DFT results

[r2SCAN] La₃Rh₈Pt (No. 166): number of electrons in occupied 5d states per La atom = 2.1, normalized first moment of the occupied La 5d projected density of states about EF = -2.62 eV, number of electrons in occupied 4f states per La atom = 0.2, normalized first moment of the occupied La 4f projected density of states about EF = -1.81 eV, number of electrons in occupied 4d states per Rh atom = 8.2, normalized first moment of the occupied Rh 4d projected density of states about EF = -2.41 eV
[r2SCAN] Nb5In (Cmmm): number of electrons in occupied 4d states per Nb atom = 4.2, normalized first moment of the occupied Nb 4d projected density of states about EF = -1.78 eV, number of electrons in occupied 5s states per In atom = 1.0, normalized first moment of the occupied In 5s projected density of states about EF = -6.45 eV, number of electrons in occupied 5p states per In atom = 2.3, normalized first moment of the occupied In 5p projected density of states about EF = -2.60 eV
[r2SCAN] TiFe6Ge (P4/mmm): number of electrons in occupied 3d states per Ti atom = 3.0, normalized first moment of the occupied Ti 3d projected density of states about EF = -2.32 eV, number of electrons in occupied 3d states per Fe atom = 6.8, normalized first moment of the occupied Fe 3d projected density of states about EF = -2.61 eV, number of electrons in occupied 4s states per Ge atom = 1.5, normalized first moment of the occupied Ge 4s projected density of states about EF = -10.02 eV
[r²SCAN+rVV10] C₇H₄INO₄ (No. 14): number of electrons in occupied 2p states per N atom = 1.8, centroid of the occupied N 2p PDOS (E_VBM = 0) = -8.16 eV, number of electrons in occupied 5p states per I atom = 4.9, centroid of the occupied I 5p PDOS (E_VBM = 0) = -1.47 eV
[r2SCAN] FeIr₂ (No. 164): number of electrons in occupied 3d states per Fe atom = 6.6, normalized first moment of the occupied Fe 3d projected density of states about EF = -3.20 eV, number of electrons in occupied 5d states per Ir atom = 7.9, normalized first moment of the occupied Ir 5d projected density of states about EF = -3.62 eV
[r2SCAN] zinc pyroarsenate (No. 15): number of electrons in occupied 3d states per Zn atom = 9.9, centroid of the occupied Zn 3d PDOS (E_VBM = 0) = -4.04 eV, number of electrons in occupied 4s states per As atom = 0.5, centroid of the occupied As 4s PDOS (E_VBM = 0) = -9.29 eV, number of electrons in occupied 4p states per As atom = 1.2, centroid of the occupied As 4p PDOS (E_VBM = 0) = -5.25 eV
[r²SCAN+rVV10] BaNiPaSe₄ (No. 11): number of electrons in occupied 5p states per Ba atom = 6.0, normalized first moment of the occupied Ba 5p projected density of states about EF = -13.60 eV, number of electrons in occupied 3d states per Ni atom = 8.8, normalized first moment of the occupied Ni 3d projected density of states about EF = -1.61 eV, number of electrons in occupied 6d states per Pa atom = 2.8, number of electrons in occupied 5f states per Pa atom = 1.7
[r2SCAN] YPuO₂Te (No. 107): number of electrons in occupied 4d states per Y atom = 1.4, centroid of the occupied Y 4d PDOS (E_VBM = 0) = -4.79 eV, number of electrons in occupied 6d states per Pu atom = 1.6, centroid of the occupied Pu 6d PDOS (E_VBM = 0) = -4.94 eV, number of electrons in occupied 5f states per Pu atom = 5.3, centroid of the occupied Pu 5f PDOS (E_VBM = 0) = -1.03 eV